gas-phase reaction Nb(OtBu)5 + NH3 → Nb(NH2)(OtBu)4 + tBuOH by r²SCAN-D4//PBE0-D3(BJ) (remark: not checked against measurements; the saddle lies below the separated products; the barrier from the reactants' complex may be much higher) → activation enthalpy at 298 K (one step, from separated reactants) 12.5 kJ/mol
monoclinic gallium oxide, N interstitial, in the lowest-lying minimum on its diffusion path by r²SCAN (remark: a rival form or path lies close; not checked against measurements) → relaxation volume (charge +3, Fermi level at the valence band top) 9.9 Å³, relaxation volume (charge +3, Fermi level at the conduction band bottom) 31.5 Å³
epitaxial Au strained to the in-plane lattice of Ru(0001), 2 ML coverage by r²SCAN+rVV10 → work function 5.36 eV, shortest distance from the first layer to substrate Ru 2.89 Å, Bader charge per atom of the first layer -0.09 e, magnitude of the top layer's Hirshfeld spin moment per atom 0.00 μB, top layer's d-band centre relative to the Fermi level -3.97 eV
bare Mo(110) slab, MoO2Br2 adsorbed on a full inhibitor layer of aniline (bound by aniline → C6H6N* + ½ H2; 2.6 per nm²), less one molecule per cell,, 1.54 nm² surface unit cell by r²SCAN+rVV10 (remark: not checked against measurements) → molecular adsorption energy (negative if bound) -5.73 eV
an isolated pair of neutral Be and Hg atoms, lowest electronic state found, head-on collision, by centre-of-mass energy by scalar-relativistic MP2 (remark: not checked against measurements) → distance of closest approach (at 1000 eV) 0.4007 Å, distance of closest approach (at 3000 eV) 0.2561 Å
amorphous SiO2 with 4.1 OH per nm², reaction O-H* + MoO2Cl2 → O-MoO2Cl* + HCl at a full inhibitor layer of ethanol (bound by EtOH + OH* → C2H5O* + H2O; 3.4 per nm²), less one molecule per cell,, 1.45 nm² cell, gas at 10 Pa by transition-state theory on optB88-vdW//r²SCAN+rVV10 (remark: not checked against measurements; one patch of a glass that a learned potential made; the slab has a lower form; with estimated vibrations) → log10 of the net rate per site in s⁻¹, ignoring competing reactions (250 °C) 0.3, log10 of the net rate per site in s⁻¹, ignoring competing reactions (400 °C) 0.2, log10 of the net rate per site in s⁻¹, ignoring competing reactions (550 °C) 0.1
unpassivated Pt(111) surface, reaction RuO4 → RuO3* + O* (dissociative adsorption), surface cell area 1.07 nm² by transition-state theory on RPBE//r²SCAN+rVV10 (remark: r2SCAN+rVV10 missed its lab check on barriers; a structure isn't fully relaxed; its electronic state is in doubt) → log10 of the rate constant of crossing the barrier in s⁻¹ (from the adsorbed state, 100 °C) 0.4, log10 of the rate constant of crossing the barrier in s⁻¹ (from the adsorbed state, 200 °C) 2.9, log10 of the rate constant of crossing the barrier in s⁻¹ (from the adsorbed state, 300 °C) 4.5, log10 of the rate constant of crossing the barrier in s⁻¹ (from the adsorbed state, 400 °C) 5.7
isolated system of one neutral silicon atom and one neutral argon atom, lowest unrestricted SCF solution located by scalar-relativistic CCSD(T) (remark: unlike r2SCAN's) → net number of unpaired spins (0.45 Å apart) 2, net number of unpaired spins (0.5 Å apart) 2, net number of unpaired spins (0.6 Å apart) 2, net number of unpaired spins (0.7 Å apart) 2, net number of unpaired spins (0.8 Å apart) 2
unpassivated Co(0001) surface, reaction MoF6 → MoF5* + F* (dissociative adsorption), surface cell area 0.84 nm² by RPBE//r²SCAN+rVV10 (remark: r2SCAN+rVV10 missed its lab check on barriers; a higher saddle may lie on the way; the saddle covers only a later part of the step) → activation barrier (from the start of the path) -0.11 eV, transition-state energy (relative to the separated reactants) 0.56 eV, reverse barrier 0.25 eV, overall barrier (largest rise from any state to a later one) 0.96 eV
bare Si(001)-2×1, band of the Si-N stretch of NH2 bonded to Si (mixed with the motion of the slab's own bonds; one mode per cell) at the reacting site after the step NH3(g) → NH2* + H* (at the two atoms of one dimer (bare Si and bare Si)), 2.4 nm² supercell by rev-vdW-DF2 (remark: not checked against measurements; the product may have lower forms) → infrared intensity (per cell, field normal to the surface) 13 km/mol
α-alumina, Si on the Al site, charge 0, spin 1/2, about C3 symmetry, nucleus: Al with 6 O at 1.92 Å, 2.81 Å from the atom with the most spin by PBEsol on HSE06 geometries (remark: this charge is never the stable one) → quadrupole coupling eQVzz/h of ²⁷Al 1.68 MHz, net spin on the atom (in its Voronoi cell) 0.001 electrons
gas-phase reaction CuCp2 + H2O → CuCp(OH) + CpH by transition-state theory on CCSD(T)//PBE0-D3(BJ) (remark: not checked against measurements; the saddle lies below the separated products; a large T1 diagnostic; the program warned about an electronic state; the barrier from the reactants' complex may be much higher) → log10 of the rate per molecule in s⁻¹ under 100 Pa of the co-reactant (200 °C) -4.8, log10 of the rate per molecule in s⁻¹ under 100 Pa of the co-reactant (300 °C) -3.5, log10 of the rate per molecule in s⁻¹ under 100 Pa of the co-reactant (400 °C) -2.6
unmodified copper (111), ordered monolayer of the thiol C6H6S (R-SH → RS* + ½ H2, R = phenyl), surface density 5.21 molecules per nm², 2 in each cell by r²SCAN+rVV10 on rev-vdW-DF2 geometries (remark: not checked against measurements; without the metal adatoms that real thiolates bind) → reaction energy per molecule (from the uncoated surface and the gas, negative if favourable) -1.39 eV
gas-phase reaction ZnBr2 + HF → ZnFBr + HBr by transition-state theory on ωB97M(2)//PBE0-D3(BJ) (remark: not checked against measurements; the saddle lies below the separated products; the barrier from the reactants' complex may be much higher) → log10 of the rate per molecule in s⁻¹ under 100 Pa of the co-reactant (200 °C) -1.6, log10 of the rate per molecule in s⁻¹ under 100 Pa of the co-reactant (300 °C) -0.6, log10 of the rate per molecule in s⁻¹ under 100 Pa of the co-reactant (400 °C) 0.1
tetragonal Sc3Rh5B2 (scandium rhodium boride) (P4/mbm), r2SCAN-optimized geometry by PBEsol + Boltzmann transport with a constant mean free path (remark: the same calculation in r2SCAN missed its lab check; so anisotropic that a polycrystal's value can lie far from the mean) → ordinary weak-field Hall coefficient at 295 K (negative if electron-like) (field along a) 5.91 ×10⁻¹⁰ m³/C, ordinary weak-field Hall coefficient at 295 K (negative if electron-like) (field along c) 17.3 ×10⁻¹⁰ m³/C, ordinary weak-field Hall coefficient at 295 K (negative if electron-like) (averaged over directions) 9.70 ×10⁻¹⁰ m³/C
cubic cobalt disilicide (CoSi2) (Fm-3m), Mg diffusion by exchange with a vacancy, substituting for Si, as a complex with a vacant Si site by RPBE on r²SCAN geometries (remark: not checked against measurements; an upper bound; activation energies built on it missed their lab check) → migration barrier (in all three dimensions) 1.66 eV, top of the highest hop in which the guest moves (above the lowest guest-vacancy pair) 0.45 eV
amorphous In-Ga-Zn oxide (In:Ga:Zn = 2:1:1), O atom (bonded to 2 In, 1 Ga and 1 Zn; 3.86 Å from the defect) at an O vacancy holding two H (charge 0; as two H on metals; the missing O was bonded to 1 In, 1 Ga and 2 Zn; nearest metals In at 1.9 Å, Ga at 2.0 Å, Zn at 2.1 Å, Zn at 2.2 Å and Zn at 3.6 Å) by r²SCAN (remark: such values missed their lab check; a learned potential made the glass; the sign means little, as η is near 1) → quadrupole coupling C_Q of ¹⁷O 4.09 MHz, field-gradient asymmetry η 0.90
amorphous In-Ga-Zn oxide (In:Ga:Zn = 3:1:2), Zn atom (bonded to 5 O; 3.46 Å from the defect) at an O vacancy holding one H (charge +1; as H on metal; the missing O was bonded to 3 In; nearest metals In at 2.1 Å, In at 2.2 Å, In at 2.6 Å, Zn at 3.3 Å and Zn at 3.5 Å) by r²SCAN (remark: such values missed their lab check; a learned potential made the glass) → quadrupole coupling C_Q of ⁶⁷Zn 6.5 MHz, field-gradient asymmetry η 0.20
gas-phase dissociative ionization e⁻ + SiHMe(OEt) → SiHMe + OEt⁺ (rearranged) + 2 e⁻ by B2GP-PLYP-D3(BJ)//ωB97X-D3(BJ) (remark: not checked against measurements) → thermochemical threshold energy at 0 K 10.13 eV
gas-phase dissociation Zr(NEt2)2⁻ → Zr(NEt2)⁻ + NEt2 by ωB97M-V//ωB97X-D3(BJ) (remark: not checked against measurements) → dissociation energy at 0 K 3.69 eV
4H-silicon carbide, Se on the C site, ground-state configuration in each charge state by HSE06 (remark: not checked against measurements) → change in formation energy at a hydrostatic volume change of -1.5% (charge +1, Fermi level at the valence band top) 304 meV, change in formation energy at a hydrostatic volume change of +1.5% (charge +1, Fermi level at the valence band top) -297 meV, change in formation energy at -2% biaxial strain in the (001) plane (charge +1, Fermi level at the valence band top) 826 meV, change in formation energy at +2% biaxial strain in the (001) plane (charge +1, Fermi level at the valence band top) -648 meV, change in formation energy at -1% strain under uniaxial stress along [100] in the most favourable orientation (charge +1, Fermi level at the valence band top) 204 meV, change in formation energy at +1% strain under uniaxial stress along [100] in the most favourable orientation (charge +1, Fermi level at the valence band top) -120 meV
gas-phase reaction BH2OH → BHO + H2 by CCSD(T)//PBE0-D3(BJ) (remark: not checked against measurements) → reaction enthalpy at 298 K 41.2 kJ/mol
reaction Sn(OAc)2(g) + e⁻ → Sn(OAc)(g) + OAc⁻(g) by PBE0-D3(BJ)//ωB97X-D3(BJ) (remark: not checked against measurements) → thermochemical threshold energy at 0 K 0.96 eV
bare TiN(100), reaction [C5H4N]* + Ru(EtCp)2 → EtCp* + [C5H4N]Ru(EtCp)* (Ru(EtCp)2 = bis(ethylcyclopentadienyl)ruthenium) at a full inhibitor layer of pyridine (bound by pyridine → C5H4N* + ½ H2; 4.5 per nm²), less one molecule per cell,, 1.78 nm² cell, gas at 10 Pa by transition-state theory on rev-vdW-DF2//r²SCAN+rVV10 (remark: not checked against measurements; a structure isn't fully relaxed; from a constrained structure, not a true saddle; with estimated vibrations) → log10 of the reaction probability per collision (250 °C) -58.3
non-crystalline TiO2 with 4.1 surface OH groups per square nanometer, reaction [C4H9S]* + Ru(EtCp)2 → EtCp* + [C4H9S]Ru(EtCp) (Ru(EtCp)2 = bis(ethylcyclopentadienyl)ruthenium) at a full inhibitor layer of butanethiol (bound by BuSH + OH* → C4H9S* + H2O; 2.7 per nm²), 1.46 nm² surface unit cell by HSE06-D3(BJ)//r²SCAN+rVV10 (remark: not checked against measurements; from a constrained structure, not a true saddle; one patch of a glass that a learned potential made; the constraint may raise the top; the products lie above the transition state) → transition-state energy (relative to the separated reactants) 1.25 eV
reaction Ti(N(CH3)2)2Cl* + AlH(CH3)2Cl* → TiH(N(CH3)2)2Cl* + Al(CH3)2Cl* on Al-terminated γ-TiAl(110) by rev-vdW-DF2 (remark: the barrier may be far too high, as the path may not begin at the reactant's lowest pose) → Al-H distance in the transition state (breaking bond) 2.19 Å, Ti-H distance in the transition state (forming bond) 2.11 Å, magnitude of the transition state's imaginary frequency (rigid slab) 92 cm-1, net Bader charge on the adsorbate in the transition state -2.12 e, zero-point correction to the forward barrier 0.01 eV
gaseous ZnH(NMe2) by PBE0-D3(BJ) → Zn-H distance (centre to ligand) 1.502 Å, Zn-N distance (centre to ligand) 1.802 Å, intrinsic atomic orbital charge on the central Zn 1.17 e, Bader charge on the central Zn 0.87 e
the gas-phase dissociative ionization e⁻ + Co(CO)(NO)(SMe2) → Co(CO)(SMe2) + NO⁺ + 2 e⁻ by r²SCAN-D4//ωB97X-D3(BJ) (remark: not checked against measurements) → thermochemical threshold energy at 0 K 12.09 eV
hexagonal zinc oxide (ZnO) (P63mc), wurtzite, (11-20)[0001] shear, all other stress components relaxed by r²SCAN → true shear stress (at 1.4% shear strain) 0.55 GPa, true shear stress (at 3.5% shear strain) 1.35 GPa, true shear stress (at 7% shear strain) 2.67 GPa, true shear stress (at 10.5% shear strain) 3.99 GPa, true shear stress (at 14% shear strain) 5.33 GPa, true shear stress (at 17.5% shear strain) 6.66 GPa
isolated system of one neutral nitrogen atom and one neutral mercury atom, most stable electronic state found, plus sign indicates excess positive charge on the Hg side by scalar-relativistic r²SCAN → dipole moment (1.1 Å apart) 0.10 D, dipole moment (1.2 Å apart) 0.90 D, dipole moment (1.3 Å apart) 1.61 D, dipole moment (1.4 Å apart) 2.18 D, dipole moment (1.5 Å apart) 2.63 D, dipole moment (1.6 Å apart) 2.99 D
zeta-niobium pentoxide, Gd on the Nb site by r²SCAN with HSE06 band edges (remark: a further charge may be stable) → highest stable charge 0.00 e, lowest stable charge -2 e
orthorhombic nickel monosilicide (NiSi) (Pnma), B interstitial, lowest-energy site, B coordinated by 4 Si and 6 Ni, referenced to α-rhombohedral B by RPBE on rescaled r²SCAN geometries (remark: not checked against measurements) → solution energy (without zero-point energy) 2.01 eV